First-principles data

LDA predicts that AlIn$_{2}$Se$_{2}$S$_{2}$ (space group C2/m, no. 12) (remark: doubtful: it includes the strain energy of another functional's geometry) has an energy relative to the composition-weighted average of In$_{3}$Se$_{2}$S$_{2}$ and Al$_{3}$Se$_{2}$S$_{2}$ in their C2/m forms of 30.25 meV/atom.